{"formula": "AgY2Mg", "sg": "Fm-3m, no. 225", "xc": "LDA", "energy of formation [eV per atom]": -0.18}
{"formula": "WTaS2Se2", "sg": "P3m1, no. 156", "case": "+2% biaxial strain in the (0001) plane", "xc": "r2SCAN+D3(BJ)", "strain normal to the (0001) plane [%]": -0.636}
{"formula": "Sn2Ge3Se2S3", "sg": "Cm, no. 8", "xc": "GGA-PBEsol", "density [g/cm³]": 5.264, "mean distance to the nearest neighbour [Å]": 2.600, "lattice constant a [Å]": 12.49, "lattice constant b [Å]": 5.636, "lattice constant c [Å]": 8.826, "β of the conventional cell [°]": 133.9}
{"formula": "CdFr2H4", "sg": "I4/mmm, no. 139", "case": "+3.6% shear strain between [001] and [110]", "xc": "GGA-PBEsol", "energy relative to the unstrained cell [meV/atom]": 0.544, "shear stress [GPa]": 0.244}
{"formula": "AgCuFr2O4", "sg": "Amm2, no. 38", "xc": "HSE", "lowest optical phonon at the zone centre (negative if imaginary) [cm⁻¹]": 38.76}
{"formula": "NaCu3TiS4", "sg": "P-43m", "xc": "r²SCAN", "mean lattice thermal conductivity at 300 K [W/(m K)]": 1.813, "mean lattice thermal conductivity at 300 K with a single isotope of each element [W/(m K)]": 1.817}
{"formula": "SnIrTe", "sg": "P21/c, no. 14", "xc": "HSE12", "calculated band gap [eV]": 0.52}
{"formula": "Zr3TaCN3", "sg": "P4mm, no. 99", "xc": "LDA", "density of states within about 0.2 eV of the Fermi level [states/eV per atom]": 0.332}